Calculated properties

Q: What does DFT (r2SCAN) give for Mg-doped Σ13 (431)[-111] symmetric tilt grain boundary in bcc Mo (on a Mo site at a distance of 3.5 Å from the grain boundary plane, 1 solute atom per 1.01 nm² of boundary) (remark: this method missed its lab check)?
A: The energy of the segregated solute minus that of the solute on a substitutional site in bulk Mo is 0.17 eV.